Calculated properties

Crystal	Symmetry	Case	Method	Result
KCuNiO3	P4122	-	r²SCAN	highest magnetic moment on any atom 0.69 Bohr magnetons; μ_0M_s 0.00 T; min(E_non-FM) − E_FM -10 meV per magnetic atom
orthorhombic CaAu2	Imma	-	PBE	shear elastic modulus 14.2 GPa; modulus of elasticity in tension 40 GPa
tetragonal CsNa2Pb2Cl7	I4/mmm	-	HSE06 under pressure (with r2SCAN's cells and pressures)	HSE06 minimum direct gap deformation potential dE_g^dir/d ln V 3.26 eV
tetragonal PaCo2Be2	I4/mmm	-	r²SCAN	theoretical density 9.77 g cm⁻³; decomposition energy ΔE_d (compound minus competing phases) 35 meV per atom; energy of cohesion 4.86 eV atom⁻¹; Fermi-level density of states 0.61 per eV per atom
tetragonal Zr2CN	P4/mmm	no spin	r²SCAN	bulk modulus B_0 249 GPa
orthorhombic SnGeF8	Cmmm	-	r2SCAN+rVV10	net magnetic moment μ 0.00 μ_B/atom
Zr2BI	P63/mmc	no spin	r²SCAN	theoretical density 6.63 g cm⁻³; energy of cohesion 5.45 eV atom⁻¹; Fermi-level density of states 0.255 per eV per atom
orthorhombic Cs2ReSe4	Pnma	-	r2SCAN+rVV10	theoretical density 5.18 g cm⁻³; decomposition energy ΔE_d (compound minus competing phases) 63 meV per atom; energy of cohesion 3.75 eV atom⁻¹; Fermi-level density of states 0.47 per eV per atom